rVV10 run on W5S7Se3 in Cm, sheet, 2 layers (remark: doubtful) finished: CBM depth below vacuum = 3.86 eV
HSE run on La3PdPtGe2 in C2/c finished: theoretical E_gap = 0.00 eV
r²SCAN run on CaBiTe2Br in C2/m finished: average nearest-neighbor distance around Te (CN = 4) = 3.133 angstrom
GGA-PBEsol run on TiMo7 in P4/mmm, neutral Mo-site vacancy (site 4 of 4), Ti-rich limit, 32-atom supercell finished: E_f = 3.48 eV